Computed values

1. Si2GeSn (#24), Pb substitutional on Si (Pb_Si) (next to 2 Ge and 2 Si), 1 of 16 replaced: r²SCAN lattice constant a 5.815 Å, unit cell dimension b 5.816 Å, unit-cell parameter c 11.66 Å, average bond length at the dopant site (4 nearest neighbors) 2.657 Å, relative change in volume per atom 2.406 %
2. V8W (#139), Cr substitutional on vanadium (Cr_V) (14-fold site), 1 of 24 replaced: r²SCAN lattice constant a 8.998 Å, unit-cell parameter c 2.995 Å, average bond length at the dopant site (14 nearest neighbors) 2.740 Å, relative change in volume per atom -0.561 %
3. Y6NiI10 (#2), Hf substitutional on Y (Hf_Y) (site 1 of 3), 1 of 12 replaced: r²SCAN lattice constant a 7.589 Å, unit cell dimension b 9.587 Å, unit-cell parameter c 9.588 Å, mean shortest interatomic distance from the doping site 2.403 Å, relative change in volume per atom -1.687 %
4. tetragonal LaVO4 (#141), K substitutional on vanadium (K_V), 1 of 6 replaced: r²SCAN lattice constant a 7.604 Å, unit-cell parameter c 6.689 Å, average bond length at the dopant site (4 nearest neighbors) 2.306 Å, relative change in volume per atom 6.003 %
5. GaAlBAs3 (#8), Si substitutional on As (Si_As) (site 1 of 3), 1 of 18 replaced: r²SCAN lattice constant a 12.65 Å, unit cell dimension b 3.738 Å, unit-cell parameter c 5.474 Å, mean shortest interatomic distance from the doping site 2.015 Å, relative change in volume per atom -0.300 %
6. InAl5As4Sb2 (#156), Hg substitutional on Al (Hg_Al) (site 4 of 5), 1 of 20 replaced: r²SCAN lattice constant a 4.155 Å, unit-cell parameter c 20.84 Å, average bond length at the dopant site (4 nearest neighbors) 2.666 Å, relative change in volume per atom 0.526 %
7. La13Zn2 (P-1), Au substituting for Zn, 1 in 4: r²SCAN lattice constant a 6.676 Å, unit cell dimension b 8.829 Å, unit-cell parameter c 9.634 Å, average bond length at the dopant site (8 nearest neighbors) 3.247 Å, relative change in volume per atom -0.036 %
8. ZrTe (P-6m2), Cd substituting for Zr, 1 in 18: r²SCAN lattice constant a 3.815 Å, unit-cell parameter c 3.890 Å, average bond length at the dopant site (6 nearest neighbors) 3.004 Å, relative change in volume per atom 1.065 %